Simulation summary

1. rutile nickel difluoride [P4₂/mnm, tetragonal], temperature: 300 K: r2SCAN+U phonon thermal conductivity in the a direction inside one 100 nm grain 10 W/m-K, b-axis κ_ph within one 100 nm crystallite 10 W/m-K, c-axis lattice thermal conductivity of a single 100 nm grain 18 W/m-K
2. Zr2Pd2InBi [I-42d], at 300 K: r2SCAN phonon thermal conductivity in the a direction inside one 100 nm grain 3.8 W/m-K, b-axis κ_ph within one 100 nm crystallite 3.8 W/m-K, c-axis lattice thermal conductivity of a single 100 nm grain 3.6 W/m-K
3. LaHfTaO₆ [P3̄1c, trigonal], temperature: 300 K: r2SCAN phonon thermal conductivity in the a direction inside one 100 nm grain 3.7 W/m-K, b-axis κ_ph within one 100 nm crystallite 3.7 W/m-K, c-axis lattice thermal conductivity of a single 100 nm grain 2.9 W/m-K
4. Mg2GeO4 [Imma], at 600 K: r2SCAN phonon thermal conductivity in the a direction inside one 100 nm grain 5.6 W/m-K, b-axis κ_ph within one 100 nm crystallite 7.5 W/m-K, c-axis lattice thermal conductivity of a single 100 nm grain 6.2 W/m-K